{"compound": "fragmentation of gaseous Ir(NO) into Ir⁻ and NO upon electron attachment", "method": "r2SCAN-D4//ωB97X-D3(BJ)", "remark": "not checked against measurements; includes a large, rough spin-orbit shift", "reaction threshold energy from thermochemistry at 0 K [eV]": 1.59}
{"compound": "the gas-phase dissociative electron attachment e⁻ + Ru(MeCp)(dmpd) → Ru(MeCp)⁻ + dmpd", "system": "dmpd: 2,4-dimethylpentadienyl", "method": "PBE0-D3(BJ)//ωB97X-D3(BJ)", "remark": "not checked against measurements; a ground state's spin is unsure", "reaction threshold energy from thermochemistry at 0 K [eV]": 4.58}
{"compound": "W(CO)4⁻ + CO⁺ ion-pair channel of gas-phase W(CO)5 under electron impact", "method": "PBE0-D3(BJ)//ωB97X-D3(BJ)", "remark": "not checked against measurements", "reaction threshold energy from thermochemistry at 0 K [eV]": 13.97}
{"compound": "gas-phase dissociative ionization e⁻ + InMe3(OMe2) → InMe3 + Me2O⁺ + 2 e⁻", "method": "r2SCAN-D4//ωB97X-D3(BJ)", "remark": "not checked against measurements", "reaction threshold energy from thermochemistry at 0 K [eV]": 10.00}
{"compound": "gas-phase DEA reaction CoH2Cl + e⁻ → CoHCl + H⁻", "method": "PBE0-D3(BJ)//ωB97X-D3(BJ)", "remark": "not checked against measurements; a ground state's spin is unsure; a species has a lower, rearranged form", "reaction threshold energy from thermochemistry at 0 K [eV]": -0.13}
{"compound": "the gas-phase dissociative ionization e⁻ + CHF2OCH3 → CH3OCHF⁺ + F + 2 e⁻", "system": "parent molecule: difluoromethyl methyl ether", "method": "r2SCAN-D4//ωB97X-D3(BJ)", "reaction threshold energy from thermochemistry at 0 K [eV]": 12.13}
{"compound": "the gas-phase dissociative ionization e⁻ + SiMe3(OEt) → SiMe2(OEt) + CH3⁺ + 2 e⁻", "method": "CCSD(T)//ωB97X-D3(BJ)", "remark": "not checked against measurements", "reaction threshold energy from thermochemistry at 0 K [eV]": 13.79}
{"compound": "gas-phase dissociative ionization e⁻ + Ti(NMe2)(OH) → Ti(NMe2)⁺ + OH + 2 e⁻", "method": "B2GP-PLYP-D3(BJ)//ωB97X-D3(BJ)", "remark": "not checked against measurements; an electronic state is unsure", "reaction threshold energy from thermochemistry at 0 K [eV]": 11.20}
{"compound": "dipolar dissociation (DD) channel e⁻ + SeBr(NH2) → [NH2]⁻ + [SeBr]⁺ + e⁻ (gas phase)", "method": "r2SCAN-D4//ωB97X-D3(BJ)", "remark": "not checked against measurements", "reaction threshold energy from thermochemistry at 0 K [eV]": 10.90}
{"compound": "the gas-phase ion-pair formation e⁻ + InMe(OH)2 → InMe(OH)⁺ + OH⁻ + e⁻", "method": "B2GP-PLYP-D3(BJ)//ωB97X-D3(BJ)", "remark": "not checked against measurements", "reaction threshold energy from thermochemistry at 0 K [eV]": 8.62}
{"compound": "gas-phase dissociative ionization e⁻ + ZnEtCl → ZnEt⁺ + Cl + 2 e⁻", "method": "r2SCAN-D4//ωB97X-D3(BJ)", "remark": "not checked against measurements", "reaction threshold energy from thermochemistry at 0 K [eV]": 11.70}
{"compound": "reaction HfOBr(g) + e⁻ → HfBr⁺(g) + O(g) + 2e⁻", "method": "r2SCAN-D4//ωB97X-D3(BJ)", "remark": "not checked against measurements", "reaction threshold energy from thermochemistry at 0 K [eV]": 14.69}